Calculated properties

CCSD(T)//ωB97X-D3(BJ) predicts that the gas-phase dissociative ionization e⁻ + (SiH3)2O → SiH3 + SiH3O⁺ (rearranged) + 2 e⁻ (remark: not checked against measurements) has a thermodynamic threshold (T = 0 K) of 11.68 eV.
PBE0-D3(BJ)//ωB97X-D3(BJ) gives the gas-phase dissociative electron attachment e⁻ + Ru(allyl)I(CO)3 → Ru(allyl)(CO)3 + I⁻ (remark: not checked against measurements) a thermodynamic threshold (T = 0 K) of -0.53 eV.
B2GP-PLYP-D3(BJ)//ωB97X-D3(BJ) gives the gas-phase dissociative ionization e⁻ + ZnEt(NEt2) → Zn(NEt2) + C2H5⁺ + 2 e⁻ (remark: not checked against measurements) a thermodynamic threshold (T = 0 K) of 11.05 eV.
PBE0-D3(BJ)//ωB97X-D3(BJ) gives the gas-phase DI channel e⁻ + SnF4(C2H4) → 2e⁻ + SnF3(C2H4)⁺ + F (remark: not checked against measurements) a thermodynamic threshold (T = 0 K) of 12.50 eV.
ωB97M-V//ωB97X-D3(BJ) gives the reaction NI2(g) + e⁻ → NI(g) + I⁻(g) (remark: not checked against measurements) a thermodynamic threshold (T = 0 K) of -1.75 eV.
B2GP-PLYP-D3(BJ)//ωB97X-D3(BJ) predicts that the gas-phase dissociative electron attachment e⁻ + GeMe3(OtBu) → GeMe3 + OtBu⁻ (remark: not checked against measurements) has a thermodynamic threshold (T = 0 K) of 2.28 eV.
ωB97M-V//ωB97X-D3(BJ) gives the gas-phase dissociative ionization e⁻ + SiH2F(NsBu2) → SiH2(NsBu2) + F⁺ + 2 e⁻ (remark: not checked against measurements) a thermodynamic threshold (T = 0 K) of 24.14 eV.
CCSD(T)//ωB97X-D3(BJ) predicts that the gas-phase dissociative ionization e⁻ + AsH2(tBu) → AsH2 + tBu⁺ + 2 e⁻ (remark: not checked against measurements) has a thermodynamic threshold (T = 0 K) of 9.24 eV.
PBE0-D3(BJ)//ωB97X-D3(BJ) predicts that the formation of the ReOF⁺/F⁻ ion pair in electron collisions with free ReOF2 molecules (remark: not checked against measurements) has a thermodynamic threshold (T = 0 K) of 11.24 eV.
ωB97M-V//ωB97X-D3(BJ) predicts that the gas-phase ion-pair formation e⁻ + MoCpMe(CO) → MoCp(CO)⁺ + CH3⁻ + e⁻ (remark: not checked against measurements; a ground state's spin is unsure) has a thermodynamic threshold (T = 0 K) of 8.77 eV.
ωB97M-V//ωB97X-D3(BJ) gives the gas-phase DEA reaction MnOF2 + e⁻ → MnF2⁻ + O (remark: not checked against measurements; unsure, as CCSD(T) disagrees) a thermodynamic threshold (T = 0 K) of 1.21 eV.
B2GP-PLYP-D3(BJ)//ωB97X-D3(BJ) predicts that the gas-phase dissociative electron attachment e⁻ + thiophene → C4H3S (SMILES [c]1ccsc1) + H⁻ (remark: not checked against measurements) has a thermodynamic threshold (T = 0 K) of 4.39 eV.
r2SCAN-D4//ωB97X-D3(BJ) predicts that the gas-phase DEA reaction GeF2Br + e⁻ → GeF2⁻ + Br (remark: not checked against measurements) has a thermodynamic threshold (T = 0 K) of 0.49 eV.
PBE0-D3(BJ)//ωB97X-D3(BJ) predicts that the gas-phase ion-pair formation e⁻ + SO2I2 → SOI2⁺ (rearranged) + O⁻ + e⁻ (remark: not checked against measurements) has a thermodynamic threshold (T = 0 K) of 11.78 eV.
CCSD(T)//ωB97X-D3(BJ) predicts that the gas-phase dissociative electron attachment e⁻ + SiEtF → SiF⁻ + C2H5 (remark: not checked against measurements) has a thermodynamic threshold (T = 0 K) of 2.20 eV.
PBE0-D3(BJ)//ωB97X-D3(BJ) predicts that the gas-phase dissociative ionization e⁻ + SnF4(NCMe) → SnF3(NCMe)⁺ + F + 2 e⁻ (NCMe: acetonitrile) (remark: not checked against measurements) has a thermodynamic threshold (T = 0 K) of 11.97 eV.
ωB97M-V//ωB97X-D3(BJ) predicts that the gas-phase dissociative ionization e⁻ + Bi(OH) → Bi⁺ + OH + 2 e⁻ (remark: not checked against measurements; an atom's spin-orbit lowering may be too small) has a thermodynamic threshold (T = 0 K) of 9.98 eV.
PBE0-D3(BJ)//ωB97X-D3(BJ) predicts that the reaction BCl2(NH2)(g) + e⁻ → BCl2(g) + NH2⁻(g) (remark: not checked against measurements) has a thermodynamic threshold (T = 0 K) of 5.11 eV.
r2SCAN-D4//ωB97X-D3(BJ) predicts that the reaction SnF3(OH)(g) + e⁻ → SnF3(g) + OH⁺(g) + 2e⁻ (remark: not checked against measurements) has a thermodynamic threshold (T = 0 K) of 16.45 eV.
PBE0-D3(BJ)//ωB97X-D3(BJ) predicts that the gas-phase electron-impact dissociative ionization NSi2H6 + e⁻ → SiH3N⁺ (rearranged) + SiH3 + 2e⁻ (parent molecule: disilylaminyl radical) (remark: not checked against measurements) has a thermodynamic threshold (T = 0 K) of 10.96 eV.
ωB97M-V//ωB97X-D3(BJ) gives the reaction GeOCl(g) + e⁻ → GeO(g) + Cl⁻(g) (remark: not checked against measurements) a thermodynamic threshold (T = 0 K) of -2.20 eV.
r2SCAN-D4//ωB97X-D3(BJ) gives the gas-phase DEA reaction BH(CO) + e⁻ → B(CO)⁻ + H (remark: not checked against measurements) a thermodynamic threshold (T = 0 K) of 2.73 eV.
ωB97M-V//ωB97X-D3(BJ) predicts that the gas-phase ion-pair formation e⁻ + CoCl(tmeda) → CoCl⁻ + tmeda⁺ + e⁻ (tmeda: tetramethylethylenediamine) (remark: not checked against measurements) has a thermodynamic threshold (T = 0 K) of 7.97 eV.
B2GP-PLYP-D3(BJ)//ωB97X-D3(BJ) predicts that the gas-phase dissociative electron attachment e⁻ + Al(acac)2 → Al(acac)⁻ + acac (acac: acetylacetonato) (remark: not checked against measurements) has a thermodynamic threshold (T = 0 K) of 4.22 eV.